Calculated properties

## Fr3Ni2O4 (space group P21/m)
r2SCAN+U results
mean net atomic charge of Fr from Bader analysis: 0.83 e
mean net atomic charge of Ni from Bader analysis: 1.07 e
mean net atomic charge of O from Bader analysis: -1.15 e

## YCrO4 (space group I4122)
r2SCAN+U results
mean net atomic charge of Y from Bader analysis: 2.31 e
mean net atomic charge of Cr from Bader analysis: 2.11 e
mean net atomic charge of O from Bader analysis: -1.11 e

## triclinic La2Ge3 (space group P-1, triclinic)
DFT (r2SCAN) results
mean net atomic charge of La from Bader analysis: 1.42 e
mean net atomic charge of Ge from Bader analysis: -0.95 e

## rhombohedral Cs2PtI6O18 (space group R-3, rhombohedral)
DFT (r2SCAN) results
mean net atomic charge of Cs from Bader analysis: 0.91 e
mean net atomic charge of Pt from Bader analysis: 1.73 e
mean net atomic charge of I from Bader analysis: 2.67 e
mean net atomic charge of O from Bader analysis: -1.09 e

## Pd5HgSe (space group P4/mmm)
DFT (r2SCAN) results
mean net atomic charge of Pd from Bader analysis: 0.00 e
mean net atomic charge of Hg from Bader analysis: 0.13 e
mean net atomic charge of Se from Bader analysis: -0.11 e

## Ba2AgAu3Sb4 (space group P-4m2)
r2SCAN+rVV10 results
mean net atomic charge of Ba from Bader analysis: 1.34 e
mean net atomic charge of Ag from Bader analysis: -0.14 e
mean net atomic charge of Au from Bader analysis: -0.76 e
mean net atomic charge of Sb from Bader analysis: -0.06 e

## rhombohedral cobalt(III) selenide (space group R-3c, rhombohedral)
DFT (r2SCAN) results
mean net atomic charge of Co from Bader analysis: 0.58 e
mean net atomic charge of Se from Bader analysis: -0.38 e

## rhombohedral Al2Au4AgY (space group R-3m, rhombohedral)
DFT (r2SCAN) results
mean net atomic charge of Y from Bader analysis: 1.87 e
mean net atomic charge of Ag from Bader analysis: 0.12 e
mean net atomic charge of Au from Bader analysis: -1.36 e
mean net atomic charge of Al from Bader analysis: 1.72 e

## orthorhombic SnGa6Zn3 (space group Cmc21, orthorhombic)
DFT (r2SCAN) results
mean net atomic charge of Zn from Bader analysis: 0.04 e
mean net atomic charge of Ga from Bader analysis: -0.03 e
mean net atomic charge of Sn from Bader analysis: 0.05 e

## tetragonal ZnRh2B2 (space group I4/mmm, tetragonal)
DFT (r2SCAN) results
mean net atomic charge of Rh from Bader analysis: -0.43 e
mean net atomic charge of Zn from Bader analysis: 0.30 e
mean net atomic charge of B from Bader analysis: 0.28 e

## orthorhombic SnAlZnSc (space group Pmmm, orthorhombic)
DFT (r2SCAN) results
mean net atomic charge of Sc from Bader analysis: 1.35 e
mean net atomic charge of Zn from Bader analysis: -0.42 e
mean net atomic charge of Al from Bader analysis: 0.07 e
mean net atomic charge of Sn from Bader analysis: -1.00 e

## SrCaAuSi3 (space group Fmmm)
DFT (r2SCAN) results
mean net atomic charge of Sr from Bader analysis: 1.41 e
mean net atomic charge of Ca from Bader analysis: 1.42 e
mean net atomic charge of Au from Bader analysis: -1.38 e
mean net atomic charge of Si from Bader analysis: -0.48 e

## tetragonal AlPt6Ti (space group P4/mmm, tetragonal)
DFT (r2SCAN) results
mean net atomic charge of Ti from Bader analysis: 1.70 e
mean net atomic charge of Pt from Bader analysis: -0.64 e
mean net atomic charge of Al from Bader analysis: 2.12 e

## tetragonal In5IrCe (space group P4/mmm, tetragonal)
DFT (r2SCAN) results
mean net atomic charge of Ce from Bader analysis: 1.23 e
mean net atomic charge of Ir from Bader analysis: -1.37 e
mean net atomic charge of In from Bader analysis: 0.03 e

## tetragonal barium triselenide (space group P-421m, tetragonal)
r2SCAN+rVV10 results
mean net atomic charge of Ba from Bader analysis: 1.45 e
mean net atomic charge of Se from Bader analysis: -0.48 e

## tetragonal PtPd3La2P4 (space group P-4m2, tetragonal)
DFT (r2SCAN) results
mean net atomic charge of La from Bader analysis: 1.66 e
mean net atomic charge of Pd from Bader analysis: -0.32 e
mean net atomic charge of Pt from Bader analysis: -0.61 e
mean net atomic charge of P from Bader analysis: -0.44 e

## monoclinic In5Ru2Zr4 (space group P2/m, monoclinic)
DFT (r2SCAN) results
mean net atomic charge of Zr from Bader analysis: 1.37 e
mean net atomic charge of Ru from Bader analysis: -1.57 e
mean net atomic charge of In from Bader analysis: -0.47 e

## orthorhombic In2Au2Sc (space group Pmmn, orthorhombic)
DFT (r2SCAN) results
mean net atomic charge of Sc from Bader analysis: 1.64 e
mean net atomic charge of Au from Bader analysis: -1.26 e
mean net atomic charge of In from Bader analysis: 0.44 e

## orthorhombic Ga2Pt3Sb (space group Cmcm, orthorhombic)
DFT (r2SCAN) results
mean net atomic charge of Pt from Bader analysis: -0.79 e
mean net atomic charge of Ga from Bader analysis: 0.80 e
mean net atomic charge of Sb from Bader analysis: 0.78 e

## orthorhombic NiYCa (space group Cmcm, orthorhombic)
DFT (r2SCAN) results
mean net atomic charge of Ca from Bader analysis: 1.01 e
mean net atomic charge of Y from Bader analysis: 0.60 e
mean net atomic charge of Ni from Bader analysis: -1.62 e

## monoclinic Ra2GeF8 (space group C2/m, monoclinic)
DFT (r2SCAN) results
mean net atomic charge of Ra from Bader analysis: 1.79 e
mean net atomic charge of Ge from Bader analysis: 2.81 e
mean net atomic charge of F from Bader analysis: -0.80 e

## triclinic SrMo2O11Se2 (space group P-1, triclinic)
r2SCAN+rVV10 results
mean net atomic charge of Sr from Bader analysis: 1.71 e
mean net atomic charge of Mo from Bader analysis: 2.80 e
mean net atomic charge of Se from Bader analysis: 2.12 e
mean net atomic charge of O from Bader analysis: -1.05 e

## orthorhombic PdNiBaO4 (space group Imma, orthorhombic)
r2SCAN+U results
mean net atomic charge of Ba from Bader analysis: 1.55 e
mean net atomic charge of Ni from Bader analysis: 1.28 e
mean net atomic charge of Pd from Bader analysis: 1.42 e
mean net atomic charge of O from Bader analysis: -1.06 e

## hexagonal Ba3BO7P (space group P63mc, hexagonal)
DFT (r2SCAN) results
mean net atomic charge of Ba from Bader analysis: 1.63 e
mean net atomic charge of B from Bader analysis: 2.40 e
mean net atomic charge of P from Bader analysis: 3.84 e
mean net atomic charge of O from Bader analysis: -1.59 e

## CaBiCrO5 (space group P21/c)
r2SCAN+U results
mean net atomic charge of Ca from Bader analysis: 1.64 e
mean net atomic charge of Bi from Bader analysis: 1.96 e
mean net atomic charge of Cr from Bader analysis: 2.10 e
mean net atomic charge of O from Bader analysis: -1.14 e

## tetragonal GaRh4Mg2Ge (space group P4/mmm, tetragonal)
DFT (r2SCAN) results
mean net atomic charge of Mg from Bader analysis: 1.61 e
mean net atomic charge of Rh from Bader analysis: -0.98 e
mean net atomic charge of Ga from Bader analysis: 0.45 e
mean net atomic charge of Ge from Bader analysis: 0.24 e

## Cs2NaCl3 (space group Cmcm)
r2SCAN+rVV10 results
mean net atomic charge of Cs from Bader analysis: 0.86 e
mean net atomic charge of Na from Bader analysis: 0.87 e
mean net atomic charge of Cl from Bader analysis: -0.86 e

## Ca2Pd6InB (space group C2/m)
DFT (r2SCAN) results
mean net atomic charge of Ca from Bader analysis: 1.44 e
mean net atomic charge of Pd from Bader analysis: -0.56 e
mean net atomic charge of In from Bader analysis: 0.25 e
mean net atomic charge of B from Bader analysis: 0.24 e

## LiSr3TaO6 (space group R-3c)
DFT (r2SCAN) results
mean net atomic charge of Li from Bader analysis: 0.91 e
mean net atomic charge of Sr from Bader analysis: 1.59 e
mean net atomic charge of Ta from Bader analysis: 2.93 e
mean net atomic charge of O from Bader analysis: -1.44 e

## KLi2ScCl6 (space group R3)
DFT (r2SCAN) results
mean net atomic charge of K from Bader analysis: 0.86 e
mean net atomic charge of Li from Bader analysis: 0.92 e
mean net atomic charge of Sc from Bader analysis: 2.03 e
mean net atomic charge of Cl from Bader analysis: -0.79 e

## rhombohedral AlFeMnCr (space group R3m, rhombohedral)
DFT (r2SCAN) results
mean net atomic charge of Cr from Bader analysis: 0.24 e
mean net atomic charge of Mn from Bader analysis: -0.41 e
mean net atomic charge of Fe from Bader analysis: -0.91 e
mean net atomic charge of Al from Bader analysis: 1.08 e

## Ca3Al2O6 (space group I4/mmm)
DFT (r2SCAN) results
mean net atomic charge of Ca from Bader analysis: 1.58 e
mean net atomic charge of Al from Bader analysis: 2.56 e
mean net atomic charge of O from Bader analysis: -1.64 e